DFT results

optB88-vdW//r2SCAN+rVV10 predicts that MoOCl4 adsorbed on a full inhibitor layer of aniline (bound by aniline → C6H6N* + ½ H2; 2.0 per nm²), less one molecule per cell, on pristine W(110) (in-plane cell area 1.48 nm²) (remark: not checked against measurements) has a molecular adsorption energy (negative if bound) of -6.18 eV.
ωB97M-V//r2SCAN+rVV10 gives tricarbonyl(1,3-cyclohexadiene)ruthenium adsorbed on a full inhibitor layer of acetic acid (bound by AcOH + OH* → C2H3O2* + H2O; 0.7 per nm²) on SiOCH, modeled as methylated amorphous SiO₂ with 2.8 Si-CH₃ and 1.4 OH per nm² (in-plane cell area 1.45 nm²) (remark: not checked against measurements; one patch of a glass that a learned potential made; the slab may have a lower form) a molecular adsorption energy (negative if bound) of -0.63 eV.